Calculated properties

ZnMn2SnO6 [R3, rhombohedral] was studied in PET-OMat-S (machine-learned potential), where its min. optical phonon freq. at Γ (imag. as negative) equals 113.1 cm⁻¹.

Within MEAM (force field), NiCu2 [P-3m1, trigonal] (uniaxially strained by +0.75% along [11-20]) is found to have a volume of 11.5 A^3/atom.

Within hybrid DFT (HSE06), Mg9InGa2 [P4/mmm] is found to have a DOS near EF (about ±0.4 eV) of 0.332 states/eV per atom.

Within DFT (r2SCAN), GaAlO3 [R3c] (remark: without LO-TO splitting) is found to have a highest optical phonon frequency at Γ of 729 cm⁻¹.